When the gas-phase reaction Hf(CH3O)(MeCp)2(CH3) + cyclo[OSiH2OSiH2OSiH2] → Hf(OSiH2OSiH2OSiH2(cyclo[C(CH3)CHCHCHCH]))(CH3O)(MeCp)(CH3) (second reactant: a molecular model of a siloxane ring of three Si; surface modeled: silica) is calculated with PW6B95-D3(BJ)//ωB97X-D3(BJ) (remark: not checked against measurements; a far lower saddle may exist), the Δ‡H at 298 K (singlet PES, referenced to separated reactants) is 152.0 kJ mol⁻¹. When WF₆ + GeH₃ → WF₅ + GeH₃F (abstraction, gas phase) is calculated with ωB97M-V//ωB97X-D3(BJ) (remark: this method missed its lab check on activation energies; strong spin-orbit coupling is left out), the activation enthalpy ΔH‡ at 298 K for the doublet pathway from isolated reactants is 13.2 kJ mol⁻¹. We ran PBE0-D3(BJ)//ωB97X-D3(BJ) on the gas-phase ligand exchange Al(CH3)2Cl + SiH(CH3)3 → AlH(CH3)Cl + Si(CH3)4 (remark: not checked against measurements) and found that its Δ‡H at 298 K (singlet PES, referenced to separated reactants) is 80.8 kJ mol⁻¹. We ran PW6B95-D3(BJ)//ωB97X-D3(BJ) on the gas-phase ligand exchange W(CH3)3Cl3 + Al(CH3)3 → W(CH3)4Cl2 + Al(CH3)2Cl (remark: not checked against measurements) and found that its Δ‡H at 298 K (singlet PES, referenced to separated reactants) is -43.2 kJ mol⁻¹. When the gas-phase protolysis WO(NH2)2Cl2 + NH3 → WO(NH2)3Cl + HCl is calculated with PBE0-D3(BJ)//ωB97X-D3(BJ) (remark: the same calculation in ωB97M-V missed its lab check on activation energies; the saddle lies below the separated products), the Δ‡H at 298 K (singlet PES, referenced to separated reactants) is 22.4 kJ mol⁻¹. We ran ωB97M-V//ωB97X-D3(BJ) on the gas-phase reaction MoH2Cp2 + SiF(OH)(OSiH3)2 → MoH(OSiF(OSiH3)2)Cp2 + H2 (second reactant: a molecular model of a silanol beside a fluoride; surface modeled: silica) (remark: not checked against measurements) and found that its Δ‡H at 298 K (singlet PES, referenced to separated reactants) is 141.3 kJ mol⁻¹. When the metathesis reaction NbBr₅ + SiH₂Cl₂ → NbHBr₄ + SiHBrCl₂ in the gas phase is calculated with r2SCAN-D4//ωB97X-D3(BJ) (remark: not checked against measurements), the Δ‡H at 298 K (singlet PES, referenced to separated reactants) is 61.7 kJ mol⁻¹. When the metathesis reaction SiHCl(CH₃)₂ + AlH₃ → SiH₂ClCH₃ + AlH₂(CH₃) in the gas phase is calculated with r2SCAN-D4//ωB97X-D3(BJ) (remark: not checked against measurements), the Δ‡H at 298 K (singlet PES, referenced to separated reactants) is 63.8 kJ mol⁻¹. When the abstraction Si(OCH₃)₄(g) + O(g) → Si(OCH₂)(OCH₃)₃(g) + OH(g) is calculated with PW6B95-D3(BJ)//ωB97X-D3(BJ) (remark: the same calculation in ωB97M-V missed its lab check on activation energies), the ΔH‡ (298 K, triplet path, vs. separated reactants) is -8.9 kJ mol⁻¹. We ran r2SCAN-D4//ωB97X-D3(BJ) on the gas-phase protolysis Ni(CH2CHCH2)Cp + CH3CH2OH → Ni(CH3CH2O)Cp + CH3CHCH2 (remark: the same calculation in ωB97M-V missed its lab check on activation energies; spin-contaminated) and found that its Δ‡H at 298 K (singlet PES, referenced to separated reactants) is 55.7 kJ mol⁻¹. We ran r2SCAN-D4//ωB97X-D3(BJ) on the gas-phase silylation reaction MoF₅ + SiH₂Cl₂ → Mo(SiHCl₂)F₄ + HF (remark: not checked against measurements) and found that its activation enthalpy ΔH‡ at 298 K for the doublet pathway from isolated reactants is 126.9 kJ mol⁻¹. When the gas-phase reaction Ru(dmpd)2 + C6H5OH → Ru(OC6H5)(dmpd) + Hdmpd (second reactant: a molecular model of a phenolic hydroxyl; surface modeled: an oxidised carbon mask, or a resist; Hdmpd: 2,4-dimethyl-1,3-pentadiene, dmpd: 2,4-dimethylpentadienyl) is calculated with PBE0-D3(BJ)//ωB97X-D3(BJ) (remark: not checked against measurements; the saddle lies below the separated products; part of the path wasn't followed, so the barrier may be higher), the Δ‡H at 298 K (singlet PES, referenced to separated reactants) is 51.0 kJ mol⁻¹. We ran r2SCAN-D4//ωB97X-D3(BJ) on the gas-phase formation of Re(CH₃O)F₅ and HF from ReF₆ and CH₃OH by protonolysis (remark: the same calculation in ωB97M-V missed its lab check on activation energies; strong spin-orbit coupling is left out) and found that its activation enthalpy ΔH‡ at 298 K for the doublet pathway from isolated reactants is 21.9 kJ mol⁻¹. When the gas-phase silylation reaction ZrF₄ + SiH₂Cl₂ → Zr(SiHCl₂)F₃ + HF is calculated with PBE0-D3(BJ)//ωB97X-D3(BJ) (remark: not checked against measurements; the saddle lies below the separated products), the Δ‡H at 298 K (singlet PES, referenced to separated reactants) is 187.4 kJ mol⁻¹.